IrH(CO)₄ + Zn(C₂H₅)₂ → Ir(C₂H₅)(CO)₄ + ZnH(C₂H₅) (gas-phase ligand exchange)
functional: ωB97X-D3(BJ)
length of the newly formed Ir–C bond in the first product: 2.17 Å
Mayer's bond order for the new iridium-carbon bond in the first-listed product: 0.78
net atomic charge of Ir in the first product by Hirshfeld partitioning: 0.04 e
d(Zn–H) of the new bond in the second product: 1.54 Å
Mayer bond order of the new Zn-H bond in the second product: 0.94
q(Zn) (Hirshfeld, second product): 0.41 e

corundum (Al₂O₃), Mo interstitial (Moᵢ), spin-polarized, total moment 1 μB at charge state +5 and 2 μB at charge state +4
functional: HSE
remark: the same atoms are lower as another defect; an unsure charge correction; such barriers missed their lab check, and real ones can be far lower
classical barrier to hole trapping by the defect in charge state +4, from configuration-coordinate curves: 0.07 eV
Marcus barrier for hole capture in charge state +4: 0.08 eV

added Ag atom in a-Ni₆₀Nb₄₀, inserted into the largest voids, then relaxed, average over sites
functional: RPBE on r2SCAN geometries
remark: not checked against measurements; a learned potential made the glass
dissolution energy relative to bulk Ag: 1.36 eV

aqueous H₂O₂ oxidizing the Si-Si bond of the silicon model cluster SiF₃-SiF₃, stepwise oxidation mechanism, 3 additional explicit waters, etchant concentration 1 mol/L
functional: LC-ωPBE-D3(BJ)/SMD//B3LYP-D4
remark: this method missed its lab check
relative Gibbs energy of TS5 (H transfer, 25 °C, separated reactants = 0): 3.1 kJ mol⁻¹
ΔG for forming the fifth intermediate, an adduct, from the separate reactants at 25 °C: -1.5 kJ mol⁻¹
ΔG(INT6) vs. separated reactants (adduct, 25 °C): -0.2 kJ mol⁻¹
Gibbs energy of the seventh transition state relative to the separated reactants (2 Si-O bonds form, Si-Si breaks, O-O breaks and H transfer, 25 °C): 33.0 kJ/mol
ΔGPC relative to isolated reactants (T = 25 °C): -588.2 kJ mol⁻¹

In-Ga-Zn oxide (amorphous, 10:1:1 metal atomic ratio), In atom (bonded to 6 O; to 5 O without the defect; 2.72 Å from the defect) at interstitial H (charge -1; as a hydroxyl; nearest metals Ga at 2.4 Å, In at 2.6 Å, In at 2.7 Å, In at 2.7 Å and In at 3.2 Å)
functional: r²SCAN
remark: such values missed their lab check, which had only other elements; a learned potential made the glass; metals trap two of the electrons, and in HSE06 such forms are almost never as stable as charge +1; includes a lasting rearrangement of the glass
indium-115 quadrupolar coupling C_Q: 185 MHz
EFG asymmetry parameter η: 0.37

an extra Ag atom in porous organosilicate glass (SiCOH) with two methyl groups to three Si, charge +1, mean over cells
functional: DD-PBE0 on r2SCAN geometries
remark: not checked against measurements; the glass is a bond-switching model; a lower path may be missing
barrier for 10 Å migration out of its deepest site: 0.56 eV

Mo(PhMe)2 adsorbed on Mo(110) precovered with 9.1 CO per nm², 1.75 nm² cell
functional: RPBE//rev-vdW-DF2
remark: the same calculation in rev-vdW-DF2 missed its lab check on clean surfaces
adsorption energy ΔE_ads (exothermic negative): 1.33 eV
shift in adsorption energy vs. the clean surface (positive if weaker): 1.29 eV

indium gallium oxide (amorphous, 1 In per 5 Ga), Ga atom (bonded to 4 O; to 5 O without the defect; 3.87 Å from the defect) at an O vacancy (charge +2; the missing O was bonded to 3 Ga; nearest metals Ga at 2.1 Å, Ga at 2.5 Å, Ga at 2.8 Å, Ga at 3.1 Å and Ga at 3.2 Å)
functional: LAK on r2SCAN geometries
remark: such values missed their lab check; a learned potential made the glass
nuclear quadrupole coupling constant C_Q of ⁷¹Ga: 24.5 MHz

O at an interstitial site in amorphous Ga-Zn oxide (Ga:Zn = 2:1 at. ratio), at a site where it rests at charge 0 as a peroxide ion, with O bonded to Ga at 1.90 Å, and O bonded to Zn at 2.05 Å, Zn at 2.08 Å, Ga at 2.19 Å
functional: HISS
remark: a learned potential made the glass; not checked against measurements, and a related check on crystals missed; a single hole may be bound too weakly; one site in one model; includes a lasting rearrangement of the glass
effective Hubbard correlation energy U of the defect: -0.58 eV

wurtzite CdSe, space group P6₃mc (No. 186), doped with Cl at 2.78% of the Se sites (4.9×10^20 cm^-3), periodic dopant array, charge state q = 0, cell fixed to the undoped r2SCAN+rVV10 lattice, no SOC
functional: r²SCAN
remark: not checked against measurements
n/ND: 1

amorphous In-Ga-Zn oxide (In:Ga:Zn = 3:2:1), O atom (bonded to 3 In and 1 Ga; 2.51 Å from the defect) at an O vacancy holding one H (charge +1; as H on metal; the missing O was bonded to 2 In, 1 Ga and 1 Zn; nearest metals Ga at 1.8 Å, Zn at 2.1 Å, In at 2.2 Å, In at 2.5 Å and In at 3.4 Å)
functional: r²SCAN
remark: such values missed their lab check; a learned potential made the glass
¹⁷O quadrupole coupling constant (C_Q): 2.66 MHz
EFG asymmetry parameter η: 0.89

α-cristobalite SiO₂(101) with 4.9 single Si-OH groups per nm², reaction O-Mn(EtCp)* + H2O + H2O → O-Mn(OH)* + EtCpH + H2O (co-reactant's ligand exchange; following O-H* + Mn(EtCp)2 → O-Mn(EtCp)* + EtCpH; the grafted Mn is bonded to one O and one OH of the surface), lateral cell area of 1.63 nm²
functional: ωB97M-V//r2SCAN+rVV10
remark: not checked against measurements
coadsorption energy Eco-ads of both molecules before they react, negative if bound: -1.68 eV
energy change on going from the separated reactants to the separated products: 0.31 eV
product-complex energy relative to the separated reactants (products adsorbed, not yet desorbed): -1.47 eV
total E_des of the two product gases: 1.78 eV

(OH + H)/Si₀.₅Ge₀.₅(100) (Si–OH and Ge–H on each dimer, alternate sides of the row), O atom (in O3Ru; bonded to Ru, and to Si of the surface) of reacted RuO4 (split into O2Ru (on Ge and Si), O (on Si) and O (on Ge and Si)), surface coverage 0.82 nm⁻²
functional: r2SCAN on r2SCAN+rVV10 geometries
remark: one random arrangement of the alloy; other products may be lower; less sure, as electrons probably drifted into a level that the hole pulls down
final-state Bader charge of O, including the core-hole charge: -0.81 e
core-hole-induced increase in the adsorbate's Bader electron count (overestimates CT): 0.44

Al(CH3CH(CH2)CH3)3 adsorbed on Al/Ni-terminated NiAl(110) precovered with 1.8 PF3 per nm², 1.64 nm² cell
functional: rev-vdW-DF2
remark: an adsorbed state may be short-lived
net atoms-in-molecules (AIM) charge of the adsorbate: -0.15 e
work-function difference between the surface with and without the adsorbate: -0.30 eV
highest harmonic vibrational frequency of the adsorbate: 3010 1/cm

BAs (F-43m) with Cd on 1.56% of the B sites (5.7×10²⁰ cm⁻³), periodic array of neutral dopants, at the undoped r2SCAN lattice, no spin-orbit coupling
functional: LAK on r2SCAN geometries
remark: not checked against measurements; its carriers are neither clearly free nor bound; the valence band edge is ill-defined
dopant-induced energy shift of the lowest-lying state split from the valence-band edge: -0.402 eV
weight of the lowest split VBM level in the spectral function: 39 %
ΔE on doping of the 2nd-lowest split VBM level: 0.330 eV
Bloch spectral weight of the second level of the split VBM in order of increasing energy: 59 %

gaseous RhCp(CO), name: carbonyl(cyclopentadienyl)rhodium
functional: binary-encounter-Bethe (BEB) theory on G0W0 levels//ωB97X-D3(BJ)
remark: not checked against measurements; a ground state's spin is unsure
kiz (Maxwellian, Te = 2 eV): 1.5e-15 m³/s
kiz (Maxwellian, Te = 3 eV): 8.2e-15 m³/s
kiz (Maxwellian, Te = 5 eV): 4e-14 m³/s
kiz (Maxwellian, Te = 10 eV): 1.7e-13 m³/s